orthorhombic ordered Bi2Te0.5S2.5 [Pnma, no. 62] was studied in r²SCAN+rVV10, where its magnetic moment per atom equals 0.0 Bohr magnetons per atom.